DFT results

Hf1 O6 Pb2 Sn1 (P4/mmm), at 5 GPa | DFT-LDA | calculated direct band gap 2.454 eV
Cu2 Si1 Te4 Zn1 (I-42m), at 4 GPa | DFT (PBEsol) | lattice constant a 5.829 Å | c lattice constant 11.56 Å | density ρ 6.179 g cm⁻³ | mean nearest-neighbor separation 2.499 Å | mean distance d_avg of the 4 nearest atoms from the Zn site 2.595 Å; vs experimental value: Cu2 Si1 Te4 Zn1 (stannite, I-42m) at ambient pressure: density = 5.77 g/cm³ (300 K, X-ray); Cu2 Si1 Te4 Zn1 (tetragonal, I-42m) at ambient pressure: a = 5.98, c = 11.78 Å